DFT results

Crystal; Space group; System; expt.; Method; Remark; Result
CaNi2Si2; I4/mmm; (100) surface, 7.9 Å film; -; MACE-MPA-0 (machine-learned potential); -; surface energy 1.29 J m-2
(11-20)-oriented CSiSn surface; #156; 7.3 Å thin film; -; GGA-PBEsol; -; electron affinity χ 4.58 eV
tetragonal O3SrZr; -; -; O3SrZr (Pnma): formation enthalpy -1767.3 kJ/mol (298 K); GGA-PBE; -; E_f -3.31 eV/atom
AlCu2InSe4; #164; neutral In vacancy, relative to the pure elements, supercell of 32 atoms; -; PET-OMat-S (machine-learned potential); -; energy of formation 2.71 eV
CoFeO6Sc2; #146; -; -; GGA-PBEsol; -; bulk elastic modulus 205 GPa
In2AlP2As; P3m1; neutral P-on-In antisite (next to 3 As and 1 P), 24-atom cell; -; r²SCAN0; -; calculated HOMO-LUMO energy gap ΔEHL 1.031 eV
(110)-oriented HP3-S2Si surface; -; 13.4 Å thin film; -; HSE06; -; calculated smallest valence-to-conduction band gap at the same k-point 3.561 eV
AlN2Nb; #164; neutral Nb vacancy, 36-atom supercell, +2.4% in-plane biaxial strain, (0001)-oriented in the ordered crystal's frame, pure-element reservoirs; -; r²SCAN+D3(BJ)-ATM+SOC; doubtful: it includes the strain energy of another functional's geometry; energy of formation 1.69 eV
Cs2Ge2Cl3Br3; Cm; neutral Cl vacancy (1-fold site), 30-atom cell, from the pure elements; -; SevenNet-l3i5+D3(BJ) (machine-learned potential); -; energy of formation 2.49 eV
Al2O6ScY; #155; -; -; AM05; -; harmonic mean of the directional hole effective masses 0.913 mₑ
ordered PbS0.4Se0.6; #12; Bi substituting for Pb (next to 3 S and 3 Se), substitution level 1/15; -; GGA-PBE; -; "a-axis lattice constant 14.27 Å; unit cell dimension b 4.338 Å; unit-cell parameter c 10.70 Å; average distance from the impurity site to the 6 nearest atoms 2.952 Å; relative change in mean atomic volume -0.136 %"
BeZnO2; I-42d; (110) surface, 6.0 Å film; -; HSE06@PBE; -; electron affinity χ 3.21 eV
(10-10)-oriented C3HfTa2 surface; #164; 11.0 Å thin film; -; WC; -; workfunction 4.18 eV
scotlandite (O3PbS); -; (010) face, 5.3 Å thin film; -; GGA-PBEsol; -; "average nearest-neighbor distance ⟨dNN⟩ 1.706 Å; slab thickness d between the centres of the outermost atoms 4.800 Å; shortest interatomic contact 1.490 Å"
CaLa3; Pm-3m; -; -; GGA-PBE; -; E_f 0.07 eV/atom
Bi2SeTe2; -; neutral Bi-on-Se antisite defect in a sheet, 35-site supercell; -; GGA-PBE; -; "thickness d from the bottommost to the topmost atom 7.378 Å; average outward breathing displacement of the defect's nearest neighbours 0.092 Å; maximum displacement of a host atom from its unrelaxed position 0.151 Å"